First-principles data

formula; functional; remark; electron barrier [eV]; hole barrier [eV]
film of 1T'-MoTe2(001) on zinc-blende ZnTe(100), lattice match 2; r²SCAN+rVV10 with HSE06 band edges; this method failed a lab check: a barrier's change between two metals on one substrate; 2.09; -0.0543
film of antifluorite Rh2P(100) on cubic BaO(100); r²SCAN+rVV10 with HSE06 band edges; this method failed a lab check: a barrier's change between two metals on one substrate; 0.0211; 3.21
Fm-3m LaBi(100) on P63mc CdS(10-10); r²SCAN+rVV10 with HSE06 band edges; this method failed a lab check: a barrier's change between two metals on one substrate; 0.207; 1.98
film of β-W(110) on cubic BaSnO3(110); r²SCAN+rVV10 with HSE06 band edges; this method failed a lab check: a barrier's change between two metals on one substrate; -0.527; 3.11
Fm-3m La(111) on Pmn21 Ag3AsS4(010); r²SCAN+rVV10 with HSE06 band edges; this method failed a lab check: a barrier's change between two metals on one substrate; 0.551; 1.04
film of Pu2C3-type Y2C3(100) on cubic ZnS(100); r²SCAN+rVV10 with HSE06 band edges; this method failed a lab check: a barrier's change between two metals on one substrate; 1.30; 2.10
Cmcm TaB(010) on F-43m BP(100); r²SCAN+rVV10 with HSE06 band edges; this method failed a lab check: a barrier's change between two metals on one substrate; 0.601; 1.35
Fm-3m Au(111) on Fm-3m Cs2TeCl6(111), fit 2; r²SCAN+rVV10 with HSE06 band edges; this method failed a lab check: a barrier's change between two metals on one substrate; 1.09; 2.09
Ti3C2Cl2/ML SnS junction; r²SCAN+rVV10 with HSE06 band edges; this method failed a lab check: a barrier's change between two contacts, against spectra; 1.57; 0.572
film of cubic Ba3SnO(100) on cubic NaCl(100); r²SCAN+rVV10 with HSE06 band edges; this method failed a lab check: a barrier's change between two metals on one substrate; 0.864; 5.82
film of tetragonal Ta3B2(100) on TiO2(110) [P42/mnm]; r²SCAN+rVV10 with HSE06 band edges; this method failed a lab check: a barrier's change between two metals on one substrate; 0.470; 2.90
Ti2AlC on InAs(001); r²SCAN with HSE06 band edges; "this method failed a lab check: a barrier's change between two contacts on one III–V crystal; this method failed a lab check: a barrier's change between two nitrides or other such compounds on Si or Ge"; -0.626; 0.875